Calculated properties

When Ag on C's site in Si2CN4 (space group Aea2) is calculated with HSE06 (remark: this charge state isn't settled), the nearest-neighbour distance d<sub>NN</sub> of Ag (neighbour: N), charge +2 is 2.15 Å and the Ag off-site displacement, q = +2 is 1.61 Å.